Computed values

CuSi23O48 [C2] was studied in r²SCAN (remark: the magnetic order is undecided), where its magnetization M equals 0.04 μ_B/atom.

Within r²SCAN+U, Ga7Ti8VF48 [P-1] is found to have an incompressibility of 28 GPa.

Within r²SCAN, PrFe4B4 [P42/n] is found to have a shear modulus μ of 110 GPa and a Young's modulus of 268 GPa.

Sc5Ru19P12 [P-62m] was studied in r²SCAN, where its magnetization M equals 0.00 μ_B/atom.

Within HSE, SrCa(CO3)2 [Pmc21] is found to have a theoretical energy band gap of 6.84 eV.

Within the study of a defect in HSE06 (with r²SCAN+rVV10's lattice and size correction), a substitutional vanadium impurity at the Al site in trigonal Al2Mg2Se3S2 [P-3m1] is found to have an E_A − E_VBM of the defect (HSE06) of 1.20 eV and a min(E_T − E_V, E_C − E_T) for the deepest defect level in HSE06 of 1.20 eV.

Within RPA, on RPBE's structures, the (10-14) surface of ZrTaC2 [R-3m] (sites: 1) is found to have an E_ads^RPA(CO) of -0.50 eV.

Within r²SCAN, orthorhombic intermetallic ScPd6Ga [Cmmm] is found to have a V/N of 15.2 Å^3/atom.

cubic intermetallic Hf6Cu7Zn16 [Fm-3m] was studied in r²SCAN+rVV10, where its crystal density equals 10.16 g/cm^3, its decomposition energy (negative if stable) equals -19 meV atom⁻¹, its cohesive energy E_c equals 3.55 eV per atom and its D(E_F) equals 0.45 per eV per atom.

Within r²SCAN, Ga2Ti2O7 [P2/m] is found to have a magnetization M of 0.00 μ_B/atom.

Within r²SCAN, hexagonal rhenium triboride (ReB3) [P-6m2] is found to have a magnetization M of 0.00 μ_B/atom.

The (001) face of luberoite (Pt5Se4) was studied in r²SCAN, where its surface energy γ equals 0.54 J/m^2.

Within HSE, orthorhombic La2ZrO5 (lanthanum zirconium oxide) [Pnma] is found to have a V/N of 15.6 Å^3/atom.

Within r²SCAN, Tl2Zr3Te6 [C2/m] is found to have a crystal density of 6.62 g/cm^3, a decomposition energy (negative if stable) of 15 meV atom⁻¹, a cohesive energy E_c of 4.05 eV per atom and a D(E_F) of 0.47 per eV per atom.

Within r²SCAN+rVV10, alpha-stannous oxide [P4/nmm] is found to have a magnetization M of 0.00 μ_B/atom.

Within r²SCAN+rVV10, tetragonal K4ZrS4 (potassium zirconium sulfide) [P42/nmc] is found to have a ΔH_f of -1.60 eV per atom.